DFT results

At the r²SCAN level, the (110) surface of Pt3Ni2Au (P4/mmm) (3.9 Å thick film) (remark: doubtful: it includes the strain energy of another functional's geometry) shows a surface energy γ of 1.97 J/m².
At the r²SCAN level, the (110) surface of Ni2CuAl (Pmmm) (6.2 Å thick film) shows a surface energy γ of 1.83 J/m².
At the DFT-LDA level, the (110) surface of CoPt3 (P4/mmm) (7.7 Å film) (remark: doubtful: it includes the strain energy of another functional's geometry) shows a surface energy γ of 2.81 J/m².
At the EAM (force field) level, the (0001) surface of Fe2Co2Al (R-3m) (8.3 Å thick film) shows a surface energy γ of 2.14 J/m².
According to EAM (force field), the (100) surface of ZrNi2Cu (I4/mmm) (3.8 Å thick film) has a surface energy γ of 2.21 J/m².
According to HSE12s, the (100) surface of FeCoGa (I4mm) (4.3 Å thick film) (remark: doubtful: it includes the strain energy of another functional's geometry) has a surface energy γ of 1.47 J/m².
According to PET-OMat-S (machine-learned potential), the (001) surface of Ti2NbIn (Cmcm) (7.1 Å thick film) has a surface energy γ of 1.69 J/m².
At the HSE level, the (100) surface of Mg2HgZn2Se5 (I-4m2) (8.3 Å film) shows a surface energy γ of 0.35 J/m².
According to HSE12s, the (10-10) surface of Rb2LiTiCl6 (P-3m1) (6.0 Å thick film) has a surface energy γ of 0.10 J/m².
At the r2SCAN+rVV10 level, the (100) surface of InSeO3F (P2_1/m) (8.4 Å thick film) shows a surface energy γ of 0.58 J/m².
At the mBEEF level, the (11-20) surface of InAu2SbBi2 (R3m) (9.4 Å thick film) (remark: doubtful: it includes the strain energy of another functional's geometry) shows a surface energy γ of 0.45 J/m².
At the GGA-PBEsol level, the (001) surface of Ca2Ni (Cmcm) (4.0 Å thick film) shows a surface energy γ of 0.73 J/m².